1. bare m-HfO₂(001) surface, surface Hf atom (bonded to 4 O, and to 2 Cl of the adsorbate; 0.5 Å below the adsorbate-free surface's top heavy atom) beside intact adsorbed Cl2, coverage 0.95 per nm²: r2SCAN ΔSCF on r2SCAN+rVV10 geometries (remark: its lab check passed, but had no case like this; the surface is metastable, as it has a lower form; partly dissociated, with a bond stretched by over 18%; at best metastable, as a reacted form is lower; a bond of the surface opens; less sure for a transition metal in a compound) Hf 4f7/2 binding energy shift relative to the substrate peak 0.18 eV, initial-state Hf 4f7/2 chemical shift referenced to the substrate signal 0.08 eV, Hf 4f7/2 final-state shift vs. the substrate line 0.10 eV